First-principles data

According to DD-PBE0 on HSE06 geometries, Sb on Si's site in alpha-quartz SiO2 in P3221 (charge 0, spin 1/2, about C1 symmetry, nucleus: O with 2 Si at 1.62 to 1.63 Å, 3.32 Å from the atom with the most spin) has an isotropic hyperfine interaction with the oxygen-17 nucleus of -11.1 MHz, a ¹⁷O dipolar hyperfine coupling T (A∥ = a$_{iso}$ + 2T) of -1.49 MHz, a ¹⁷O quadrupole coupling constant of -5.41 MHz and a spin-up minus spin-down electron count in the atom's Voronoi cell of 0.022 electrons.
At the HSE06 level, a lithium-for-hafnium substitution in monoclinic hafnium oxide in P2$_{1}$/c, No. 14 (charge -2, spin 1/2, about C1 symmetry, nucleus: O with 1 Li at 1.93 Å and 2 Hf at 1.95 to 2.02 Å, 2.81 Å from the atom with the most spin) (remark: this charge is never the stable one) shows an isotropic hyperfine interaction with the oxygen-17 nucleus of -4.95 MHz, a ¹⁷O dipolar hyperfine coupling T (A∥ = a$_{iso}$ + 2T) of -3.06 MHz, a ¹⁷O quadrupole coupling constant of 1.40 MHz, an asymmetry parameter η of 0.64, a spin-up minus spin-down electron count in the atom's Voronoi cell of 0.016 electrons and a s-orbital spin population in the atom's PAW sphere of 0.001 electrons.